{"compound": "AlGa2P3", "space_group": "I-4m2", "system": "(001) in-plane biaxial strain of -0.8%", "method": "DFT-PBE", "computed band gap [eV]": 1.60}
{"compound": "InBiSe3", "system": "nanosheet, uniaxial strain of +1.2% in the sheet plane, transverse to the shortest primitive vector", "method": "DFT (LDA)", "computed band gap [eV]": 0.62}
{"compound": "Ga2Li", "space_group": "Fm-3m", "method": "DFT-PBE", "computed band gap [eV]": 0.00}
{"compound": "ruthenium oxide", "space_group": "I4_1/amd", "measured": "RuO2 (rutile, P42/mnm): band gap 0 eV (metallic, no gap)", "method": "DFT-HSE06", "computed band gap [eV]": 0.00}
{"compound": "CaPb2AsBi", "space_group": "P3m1", "method": "PW91", "computed band gap [eV]": 0.00}
{"compound": "Zr2PbBaO6", "space_group": "P4/mmm", "system": "uniaxial strain ε = -1.6% along [001]", "method": "HSE06@PBE", "computed band gap [eV]": 4.84}
{"compound": "CuGa", "space_group": "P3m1", "method": "DFT-r2SCAN", "computed band gap [eV]": 0.00}
{"compound": "GaScCu2O4", "space_group": "P-3m1", "method": "GW (G₀W₀@PBE)", "computed band gap [eV]": 2.20}